Calculated properties

We ran r²SCAN on Al2 Bi1 Sb1 (110) (space group I-42d) (17.7 Å film) and found that its theoretical Eg is 0.80 eV.
As measured, Mg2GeO4 (olivine structure, Pnma) has a longitudinal speed of sound of 7.4 km/s (polycrystal, bulk density 3.97 g/cm3) and a transverse speed of sound of 4.4 km/s (polycrystal, bulk density 4.028 g/cm3). We ran rigid-ion Morse (force field) on Mg₂GeO₄ (magnesium orthogermanate) (space group P-3m1) and found that its C44 is 53.78 GPa, its highest zone-center phonon frequency of the computed cell is 882.5 cm^-1, its Poisson's ratio νH in the Hill approximation is 0.307, its polycrystalline P-wave velocity is 6.684 km s⁻¹, its isotropic aggregate VS is 3.528 km s⁻¹ and its Debye temperature (elastic) is 521.8 K.
When Mg4Rh2PtAu (space group R-3m) is calculated with PBEsol, the theoretical Eg is 0.00 eV.
We ran PET-OMat-S (machine-learned potential) on La1 Mg2 Pd2 (100) (space group I4/mmm) (6.2 Å film) and found that its specific surface energy is 0.90 J/m^2.
When a neutral Zn-on-Cd antisite defect (site 2 of 2) in Cd1 S2 Zn1 (space group Pmm2) (24-atom cell, from the pure elements) is calculated with HSE06 (remark: doubtful: it includes the strain energy of another functional's geometry), the defect formation enthalpy ΔHf is -0.45 eV.
When the (100) surface plane of NaAlI₄ (sodium aluminum iodide) (space group I-4) (10.7 Å film) is calculated with LDA (remark: doubtful: it includes the strain energy of another functional's geometry), the specific surface energy is 0.05 J/m^2.
When a neutral Cu-on-Te antisite defect in Cu3 Se2 Te2 V1 (space group Cmm2) (32-atom cell) is calculated with r²SCAN50 (remark: doubtful: the cells may be in different spin or electronic states, so their differences needn't come from the stated change), the theoretical largest Eg near the Fermi energy is 1.872 eV and the theoretical electronic gap between occupied and empty levels is 1.872 eV.
We ran HSE06 on Mo5 Nb2 Ti1 (space group I4/mmm) and found that its enthalpy of formation is -0.09 eV atom⁻¹.
When Mo1 Ni1 Ru2 (100) (space group Imm2) (8.1 Å film) is calculated with PBEsol, the mean density of states in a window of roughly ±0.2 eV centred on EF is 1.235 states/eV per atom.
When C4 Nb1 Ta2 Ti1 (110) (space group P4mm) (8.8 Å film) is calculated with PET-OMAD-S (machine-learned potential), the specific surface energy is 1.67 J/m^2.
We ran r²SCAN on Cd1 Hg2 S1 Se1 Te1 (space group Imm2) and found that its volume is 30.1 Å3/atom.
We ran r²SCAN on a neutral Si vacancy (4-fold site) in RhSi2 (space group Cmce) (48-atom cell, Si-rich) (remark: doubtful) and found that its defect formation enthalpy ΔHf is 1.72 eV.
When Cr substituting for Ta (6-fold site) in TaN (space group P-62m) (5.56% Cr) is calculated with HSE06 (remark: doubtful: the cells may differ in a second way, such as a distortion that only some of them made, so their differences needn't come from the stated change), the total spin magnetic moment of the cell is 2.261 Bohr magnetons and the largest atomic spin magnetic moment is 2.480 Bohr magnetons.
We ran MACE-MPA-0 (machine-learned potential) on Ni1 Ta1 Ti2 (space group P4/mmm) (remark: doubtful: it relaxed to a cell whose proportions differ from the given one's by over 8%) and found that its Voigt–Reuss–Hill shear modulus is 36.46 GPa, its polycrystalline Young's modulus (Hill) is 101.3 GPa, its C11 is 193.7 GPa, its C12 is 133.9 GPa, its C13 is 135.6 GPa and its C33 is 179.6 GPa.
We ran HSE12 on Co-site Cr in Co2 Fe1 In1 N1 (space group P2/m) (1 in 12) (remark: doubtful: the cells may be in different spin or electronic states, so their differences needn't come from the stated change) and found that its total spin magnetic moment of the cell is 32.31 Bohr magnetons and its largest atomic spin magnetic moment is 2.974 Bohr magnetons.
We ran HSE12s on Ni1 Sb3 Zr5 (space group P6₃/mcm) and found that its mean density of states in a window of roughly ±0.4 eV centred on EF is 0.497 states/eV per atom.
When Au2 Bi1 In1 Sn1 (space group P3m1) is calculated with r²SCAN+D3(BJ)-ATM, the mean density of states in a window of roughly ±0.4 eV centred on EF is 0.384 states/eV per atom.
We ran LDA on the (10-10) surface of ScPt3Al2 (space group P63/mmc) (7.4 Å film) (remark: doubtful: it includes the strain energy of another functional's geometry) and found that its specific surface energy is 2.33 J/m^2.
We ran PBEsol on a neutral As vacancy (site 3 of 3) in In5AlAs6 (space group P31m) (36-atom cell) (remark: doubtful) and found that its total spin magnetic moment of the cell is 0.213 Bohr magnetons and its largest atomic spin magnetic moment is 0.015 Bohr magnetons.
We ran r²SCAN on Al3 Nb2 Rh1 (space group P6₃/mmc) (remark: doubtful: the average over energy may be far from the value at the Fermi level itself, and can even change the other way) and found that its mean density of states in a window of roughly ±0.4 eV centred on EF is 0.555 states/eV per atom.
When AgSnCl3 (space group R-3) is calculated with PBEsol, the hole eff. mass (directional harmonic avg.) is 1.257 m₀, the Voigt–Reuss–Hill shear modulus is 3.85 GPa, the polycrystalline Young's modulus (Hill) is 11.08 GPa, the C11 is 42.32 GPa and the C12 is 34.82 GPa.
When Pb substituting for Ba in BaTeS3 (space group Pnma) (1 in 8) is calculated with AM05 (remark: doubtful: it includes the strain energy of another functional's geometry), the substitution energy is 3.90 eV.
When La2 P2 Rh3 Ru1 Si2 (space group C2) is calculated with PBEsol, the enthalpy of formation is -1.11 eV atom⁻¹.
When a neutral F interstitial in PbCd2Se3 (space group C2/c) (36-atom cell, from the pure elements) is calculated with rev-vdW-DF2 (remark: doubtful: it includes the strain energy of another functional's geometry), the defect formation enthalpy ΔHf is -1.81 eV.
When Ir-site Os (site 2 of 2) in Ir1 Mg3 O6 (space group R-3) (1 in 4) is calculated with PBEsol (remark: not the ground state; doubtful: two programs disagree under PBEsol), the mean density of states in a window of roughly ±0.4 eV centred on EF is 0.360 states/eV per atom, the spin polarization ratio near the Fermi energy is -35.45 %, the total spin magnetic moment of the cell is 6.994 Bohr magnetons and the largest atomic spin magnetic moment is 1.197 Bohr magnetons.
When Ag7 Pd2 (10-10) (space group P-31m) (17.0 Å film) is calculated with PBEsol, the specific surface energy is 1.38 J/m^2.
When Mo2 Nb1 S5 Se1 (space group Cm) is calculated with rev-vdW-DF2, the mean density of states in a window of roughly ±0.2 eV centred on EF is 0.347 states/eV per atom.
When Mo2 S1 Se5 W1 (space group Cm) is calculated with HSE06+D3, the volume is 19.8 Å3/atom.
We ran r²SCAN on Cd2HgZnTe4 (space group Pm) and found that its lattice parameter a is 7.482 Å, its lattice parameter b is 4.545 Å and its unit-cell edge length c is 7.895 Å.
When a neutral Se vacancy (site 5 of 8) in Hf4 Se8 Te2 Zr1 (space group P3m1) (45-atom cell) is calculated with rev-vdW-DF2, the mean density of states in a window of roughly ±0.4 eV centred on EF is 0.295 states/eV per atom.
We ran PBEsol on F6 K2 Na1 Zn1 (space group Fm-3m) and found that its K0 is 45 GPa.
When Si-site Ni (site 1 of 2) in La1 Rh4 Si4 Y1 (space group Cmmm) (1 in 12) is calculated with r²SCAN, the mean density of states in a window of roughly ±0.4 eV centred on EF is 0.455 states/eV per atom.